Computed values

[r2SCAN] FeNi3Ga12 intermetallic (Amm2, no. 38) (remark: doubtful: it includes the strain energy of another functional's geometry): E_mix (ref. NiGa3 and FeGa3, both P42/mnm) = -2.729 meV atom⁻¹